polar orthorhombic (Pca21) ZrO2 with Y on 12.5% of the cation sites and compensating vacancies on 3.12% of the O sites, with the dopants filling adjacent cation planes in turn, normal to the polar phase's b axis, stress: 0, cell: Zr28Y4O62, polarization reversal path: lowest found without constraints, formula units switched: 32
functional: HSE06 on r2SCAN+rVV10 geometries
remark: not checked against measurements; the polar phase is strongly distorted
energy barrier to polarisation reversal, ΔEb: 7.2 meV per formula unit

tetragonal titanium trialuminide (TiAl3) [I4/mmm, no. 139], H_i migration, highest saddle point for diffusion in the (001) plane, H coordinated by 2 Al and 1 Ti
functional: r2SCAN
remark: rough, from a coarse k-mesh
relaxation volume ΔV_rel: 2.1 Å^3

the gas-phase reaction [MgMe2]2 → 2 MgMe2
functional: a collision-limit estimate on r2SCAN-D4//PBE0-D3(BJ)
remark: not checked against measurements
log10 k∞ (s⁻¹), upper bound, 200 °C: 3.7
log10 k∞ (s⁻¹), upper bound, 300 °C: 6.0
log10 k∞ (s⁻¹), upper bound, 400 °C: 7.5

the reaction cyclo[C(CC)CHCH(O)CHCHCH]* + O* → cyclo[C(CC)CCH(O)CHCHCH]* + OH* on Mo(111)
functional: harmonic transition-state theory on rev-vdW-DF2
remark: this method missed its lab check on barriers
common logarithm of the rate constant of the forward reaction in s⁻¹ per site, at 200 °C and unit coverages: -2.2
common logarithm of the rate constant of the forward reaction in s⁻¹ per site, at 300 °C and unit coverages: 0.4
common logarithm of the rate constant of the forward reaction in s⁻¹ per site, at 400 °C and unit coverages: 2.3
log10 of the backward rate constant in site⁻¹ s⁻¹ at 300 °C and unit coverages: 2.8

reaction N2H4* → 2 NH2* on Ru(0001) precovered with 1.9 (EtCp) per nm², supercell area of 1.59 nm²
functional: rev-vdW-DF2
remark: this method missed its lab check on clean surfaces' barriers; the clean surface's cell may differ in width
ETS(covered) − ETS(clean), both relative to the gas phase: 0.58 eV

amorphous Al2O3 with 7.2 OH per nm², benzaldehyde adsorbed, 1.11 nm² cell, gas at 10 Pa
functional: transition-state theory on r2SCAN+rVV10
remark: not checked against measurements; one patch of a glass that a learned potential made; the slab has a lower form
log₁₀ of the equilibrium fractional surface coverage of the undissociated molecule at 250 °C, reactions excluded: -3.0

S at the metal/ceramic-type coincidence boundary joining Ir(111) to the Si-terminated (111) face of 3C-SiC, substituting on the most open Ir site, one solute atom per 0.77 nm², matched at 4:3 surface cells, rotated by 30°, SiC strained by 1.9% and 1.9%
functional: r2SCAN
remark: not checked against measurements; an idealized interface, with no sites tried inside the SiC
energy change on moving the solute from a substitutional site in bulk Ir to the segregation site: -1.17 eV

insertion channel of the gas-phase SiH2 + WF6 reaction leading to W(SiH2F)F5
functional: PBE0-D3(BJ)//ωB97X-D3(BJ)
remark: the same calculation in ωB97M-V missed its lab check on transition metals' reaction enthalpies
ΔH_rxn at 298 K: -206.0 kJ/mol

antifluorite dirhodium phosphide
functional: r2SCAN + spin-orbit coupling
remark: not checked against measurements
G/A (ballistic) across (001): 0.798 ×10¹⁵ S/m²
G/A (ballistic) across (110): 0.767 ×10¹⁵ S/m²
G/A (ballistic) across (111): 0.779 ×10¹⁵ S/m²
average Sharvin conductance per unit area over all plane orientations: 0.778 ×10¹⁵ S/m²

polar orthorhombic (Pca21) HfO2 with Sc on 6.25% of the cation sites and compensating vacancies on 1.56% of the O sites, (001) film at +3% biaxial strain, one quasi-random Hf30Sc2O63 cell, single domain, axis 1 the long one and 3 along the polarization as counted from fluorite
functional: r2SCAN
remark: not checked against measurements
piezoelectric tensor component e33: -2.71 C/m2
piezoelectric tensor component e31: -5.08 C/m2
piezoelectric tensor component e32: -2.51 C/m2
piezoelectric tensor component e15: -0.94 C/m2
piezoelectric tensor component e24: 0.09 C/m2

gas-phase dissociative ionization e⁻ + Ni(CO)(PMe3) → Ni(CO)⁺ + PMe3 + 2 e⁻
functional: B2GP-PLYP-D3(BJ)//ωB97X-D3(BJ)
remark: not checked against measurements; the double hybrid and the other functionals disagree
0 K thermochemical threshold energy: 10.86 eV

amorphous In-Ga-Zn-O (In:Ga:Zn = 2:1:3), O atom (neighbours Ga at 1.86 Å (which has 3 O), In at 2.14 Å (5 O), In at 2.16 Å (6 O); 2.9 Å from the defect) at an O vacancy (charge +1; the missing O was bonded to 1 In, 1 Ga and 2 Zn; nearest metals Ga at 1.8 Å, Zn at 2.2 Å, Zn at 2.3 Å, In at 2.5 Å and Zn at 3.5 Å)
functional: LAK on r2SCAN geometries
remark: not checked against measurements; a learned potential made the glass; this form is never the stable one in HSE06
¹⁷O Fermi contact term: -40.8 MHz
oxygen-17 principal hyperfine parameter A of smallest magnitude: -31.9 MHz
intermediate-magnitude principal component of the oxygen-17 hyperfine interaction: -32.6 MHz
¹⁷O hyperfine principal value (largest in magnitude): -58.0 MHz

amorphous InGaZnO4 with a surface OH density of 6.9 nm⁻², adsorbed product of the step O-AlMe2* + H2O → O-AlMe(OH)* + CH4 (earlier: AlMe3 monomer binds at O-H and loses Me as CH4), θ = 0.86 nm⁻²
functional: r2SCAN on r2SCAN+rVV10 geometries
remark: one small patch, and a learned potential made the glass; the surface is metastable, as it has a lower form; the product may have lower forms
adsorbate-induced vacuum level shift relative to the adsorbate-free surface: 0.46 eV

non-crystalline In-Ga oxide of metal composition In:Ga = 1:1, O atom (bonded to 2 In and 1 Ga; 3.02 Å from the defect) at interstitial H (charge -1; as a hydroxyl; nearest metals In at 2.4 Å, Ga at 2.5 Å, In at 2.5 Å, In at 2.7 Å and Ga at 3.0 Å)
functional: r2SCAN
remark: not checked against measurements; a learned potential made the glass; metals trap two of the electrons, and in HSE06 such forms are almost never as stable as charge +1; includes a lasting rearrangement of the glass; without the cell's charged background, about 0.2 eV higher per unit of positive charge; with the core hole its sign may differ
initial-state contribution to the O 1s binding energy shift from the average over O atoms in the defect-free film: -0.54 eV
defect-induced initial-state shift in the O 1s binding energy of the same atom: -0.32 eV

an isolated pair of neutral N and Al atoms, lowest electronic state found, spin-unrestricted
functional: scalar-relativistic r2SCAN
twice the total spin projection (2S_z) at 0.07 Å: 2
twice the total spin projection (2S_z) at 0.1 Å: 2
twice the total spin projection (2S_z) at 0.15 Å: 0.00
twice the total spin projection (2S_z) at 0.2 Å: 0.00
twice the total spin projection (2S_z) at 0.25 Å: 0.00
twice the total spin projection (2S_z) at 0.3 Å: 0.00

adsorbed CH2CNH on Ni/Si-terminated NiSi(111)
functional: rev-vdW-DF2
remark: this method missed its lab check
E_ads (negative if bound): -2.66 eV
energy of formation from CH4(g), NH3(g) and H2(g): 1.65 eV

SiO2(101) surface (α-cristobalite) bearing 4.9 OH/nm² as single silanols, reaction O-SiMe2(NMe2)* → O-SiHMe2* + MeN=CH2 (β-hydride elimination; following O-H* + SiMe2(NMe2)2 → O-SiMe2(NMe2)* + HNMe2; the grafted Si is bonded to one O of the surface), 1.63 nm² supercell
functional: transition-state theory on HSE06-D3(BJ)//r2SCAN+rVV10
remark: not checked against measurements
log10 k (k in s⁻¹) at 100 °C: -34.3
log10 k (k in s⁻¹) at 200 °C: -24.1
log10 k (k in s⁻¹) at 300 °C: -17.5
log10 k (k in s⁻¹) at 400 °C: -12.8

amorphous In-Ga-Zn-O (In:Ga:Zn = 1:1:2), O atom (bonded to 2 In and 2 Zn; 2.75 Å from the defect) at an O vacancy holding one H (charge +1; as H on metal; the missing O was bonded to 1 In and 2 Zn; nearest metals Zn at 1.8 Å, Zn at 1.9 Å, In at 2.8 Å, Zn at 2.8 Å and Zn at 3.3 Å)
functional: LAK on r2SCAN geometries
remark: such values missed their lab check; a learned potential made the glass; the sign means little, as η is near 1
¹⁷O quadrupolar coupling constant C_Q: -2.87 MHz

the gas-phase ion-pair formation e⁻ + SbHMe2 → SbMe2⁺ + H⁻ + e⁻
functional: CCSD(T)//ωB97X-D3(BJ)
remark: not checked against measurements
0 K thermochemical threshold energy: 9.57 eV

the gas-phase dissociative electron attachment e⁻ + Mo(OEt) → Mo⁻ + OEt
functional: r2SCAN-D4//ωB97X-D3(BJ)
remark: not checked against measurements; a structure keeps a stray imaginary mode
0 K thermochemical threshold energy: 2.58 eV

TiO2 in the rutile structure with Ge occupying 1 of the Ti sites in 8 formula units, C2/m phase, (110) film, biaxial strain of -2%
functional: r2SCAN+rVV10
remark: not checked against measurements; for one orientation of the dopants
⟨Ti–X⟩ bond length: 1.923 Å
shortest Ti bond length: 1.845 Å
effective coordination number of Ti: 5.7
max. Ti displacement from ideal site: 0.19 Å
⟨Ge–X⟩ bond length: 1.884 Å
shortest Ge bond length: 1.880 Å

polar orthorhombic (Pca21) HfO2 with Lu on 3.12% of the cation sites and Ta on 3.12% of the cation sites, stress-free, one quasi-random Hf30LuTaO64 cell, uniform polarization reversal with oxygen crossing the cation planes, through Pbcm
functional: HSE06 on r2SCAN+rVV10 geometries
remark: not checked against measurements
energy barrier to polarisation reversal, ΔEb: 196.4 meV per formula unit

the gas-phase ion-pair formation e⁻ + SiF3(NCO) → SiF2(NCO)⁺ + F⁻ + e⁻
functional: PBE0-D3(BJ)//ωB97X-D3(BJ)
remark: not checked against measurements
0 K thermochemical threshold energy: 11.88 eV

beta-silicon carbide, indium on the carbon site, q = +2, S = 3/2, without phonon–carrier scattering, n_def = 1×10²⁰ cm⁻³
functional: r2SCAN + T-matrix and Boltzmann transport
remark: this method missed its lab check on dopants that give free carriers; the defect's scattering is probably a little low; leaves out scattering by the defect's spin or reorientation; may not be converged in the phonon mesh
lattice thermal conductivity at 300 K with defect scattering from force-constant changes only: 255 W m-1 K-1